Calculated properties

formula; space group; case; method; remark; result
the aqueous equilibrium [Sn(NH3)(H2O)5]²⁺ + NH3 ⇌ [Sn(NH3)2(H2O)2]²⁺ + 3 H2O; -; -; PBE0-D3(BJ)/SMD//B3LYP-D4 with 12 explicit outer waters; "the same calculation in ωB97M-V/SMD missed its lab check; the method's mean absolute error on like measurements is 2.2 log units"; log10 K_assoc at T = 25 °C 7.0
clean Cu(111); -; "reaction C3H7Cl2Si* + H2O → C3H8Cl2Si + OH* at a full inhibitor layer of trichloro(propyl)silane (bound by Si(nPr)Cl3 → SiC3H7Cl2* + Cl*; 2.0 per nm²), 1.48 nm² cell, gas at 10 Pa"; transition-state theory on rev-vdW-DF2//r2SCAN+rVV10; r2SCAN+rVV10 missed its lab check on layers' densities and losses; "log10 of the rate constant of the reverse reaction in s⁻¹ at 250 °C 6.0; Arrhenius activation energy for desorption of the gaseous product at 250 °C 0.57 eV; common logarithm of k_des in s⁻¹ for the volatile product at 250 °C 11.4; decadic logarithm of the reaction probability per incident molecule at 250 °C -11.9"
β-Si3N4; P63/m; Y on Si's site, charge -2, spin 1/2, about Cs symmetry, nucleus: Si with 4 N at 1.70 to 1.74 Å, 5.29 Å from the atom with the most spin, mean of 2 alike; DD-PBE0 on HSE06 geometries; this charge is never the stable one; N↑ − N↓ in the atom's Voronoi cell 0.007 electrons
Ti(OMe)4 adsorbed on bare Ge(100), with buckled dimers (p(2×2)); -; coverage 0.78 per nm², intact; ωB97M-V//r2SCAN+rVV10; "the same calculation in r2SCAN+rVV10 missed its lab check; counts from the monomer, though the vapour can be largely dimers"; adsorption energy (negative if bound) -1.61 eV
Hf0.5Zr0.5O2 with the monoclinic P21/c structure, La acceptors on 6.25% of the cation sublattice, O-site vacancies (1.56%) providing charge compensation; -; clamped to the polar phase's (111) plane at +2% biaxial strain, in its own lowest orientation, one quasi-random Hf15Zr15La2O63 cell; PBEsol; not checked against measurements; "εr^S (static, mean) 21.3; static relative permittivity perpendicular to the film plane, strain held fixed, long axis inclined about 55° and twofold axis about 55° to the normal, the normal within the obtuse monoclinic angle 21.8; average high-frequency dielectric constant ε∞ 5.26; smallest principal static relative permittivity, strain-clamped 18.1; middle eigenvalue of the static dielectric tensor at fixed strain 22.3; largest principal static relative permittivity ε^S 23.6"
amorphous 2:1:1 indium-gallium-zinc oxide; -; Zn atom (bonded to 4 O at 1.95 to 2.08 Å), defect-free, quenched sample 6; LAK on r2SCAN geometries; "such values missed their lab check; a learned potential made the glass"; nuclear quadrupole coupling constant C_Q of ⁶⁷Zn 50.1 MHz
monoclinic (P21/c) HfO2 with Y on 6.25% of the cation sites, compensating vacancies on 1.56% of the O sites and uncompensated vacancies on 3.12% of the O sites; -; stress-free, one quasi-random Hf30Y2O61 cell; LDA; not checked against measurements; "shortest axis of the pseudocubic unit cell 5.067 angstrom; intermediate pseudocubic lattice constant 5.153 angstrom; longest pseudocubic axis 5.215 angstrom"
the reaction Ru(C2H4)Cl3* → RuCl3* + C2H4* on Al-terminated RuAl(100); -; -; harmonic transition-state theory on optB88-vdW//rev-vdW-DF2; "the same calculation in rev-vdW-DF2 missed its lab check on barriers; a bond is so stretched that an adsorbate may be little more than its pieces"; log10(k_rev/s⁻¹) at 300 °C, per site at unit coverages 7.7
polar orthorhombic (Pca21) ZrO2 with In on 3.12% of the cation sites and Nb on 3.12% of the cation sites; -; stress-free, one quasi-random Zr30InNbO64 cell, single domain, axis 1 the long one and 3 along the polarization as counted from fluorite; HSE06; not checked against measurements; "piezoelectric coefficient d33 -1.6 pm/V; piezoelectric coefficient d31 -5.9 pm/V; piezoelectric coefficient d32 -2.4 pm/V; piezoelectric coefficient d15 -4.7 pm/V; piezoelectric coefficient d24 7.4 pm/V; effective piezoelectric coefficient d33,f of a clamped film along c -3.79 pm/V"
gaseous Zr(NH2)2(NMe2)⁻; -; singlet, anion of: diamido(dimethylamido)zirconium; B2GP-PLYP-D3(BJ)//ωB97X-D3(BJ); -; ΔE_elec(triplet − singlet) 0.72 eV
vapor-phase elimination of atomic O from LaOBr to give LaBr; -; -; CCSD(T)//ωB97X-D3(BJ); "not checked against measurements; a ground state's spin is unsure"; bond dissociation energy (BDE) at 0 K 7.78 eV
polar orthorhombic ZrO2; -; Si(i) defect; HSE06; this charge state isn't settled; "shortest Si–O bond length, q = +4 1.75 angstrom; shortest Si–O bond length, q = +2 1.71 angstrom; shortest Si–O bond length, q = +1 1.67 angstrom; shortest Si–O bond length, q = 0 1.69 angstrom; shortest Si–O bond length, q = -2 1.76 angstrom"
bare Ru(0001); -; "reaction Ru(cymene)(chd) → C16H21Ru* + H* (by C-H scission; Ru(cymene)(chd) = (1,3-cyclohexadiene)(p-cymene)ruthenium) at a full inhibitor layer of bis(dimethylamino)dimethylsilane (bound by SiMe2(NMe2)2 → SiC6H17N2* + ½ H2; 1.9 per nm²), less one molecule per cell,, 1.57 nm² cell"; r2SCAN+rVV10; "not checked against measurements; the top may be a constrained point on the way into the layer"; "energy of the transition state with respect to the separated reactants -0.37 eV; ΔE‡ shift of the TS level by the inhibitor (inhibited − uninhibited, best site on each) 2.00 eV"
Cl-transfer step from adsorbed Al(CH3)Cl2 to the Rh(211) surface, Al(CH3)Cl2* → Al(CH3)Cl* + Cl*; -; -; optB88-vdW//rev-vdW-DF2; this method puts whole depositions too far uphill; reaction energy at infinite separation of the adsorbed species -0.35 eV
gas-phase dissociative ionization e⁻ + Ge(OH)(Me-amd) → Ge(OH) + Me-amd⁺ (rearranged) + 2 e⁻; -; Me-amd: N,N'-dimethylacetamidinato; B2GP-PLYP-D3(BJ)//ωB97X-D3(BJ); not checked against measurements; thermodynamic threshold (T = 0 K) 11.92 eV
SOCl2/Mo(110), clean surface; -; coverage 0.89 per nm², reacted: split into S (on Mo), O (on Mo) and 2 × Cl (on Mo), 1 S-O and 2 S-Cl bonds opened; r2SCAN+rVV10; -; "net atomic (Bader) charge on the original adsorbate atoms -3.30 e; ΔΦ_ads -0.04 eV"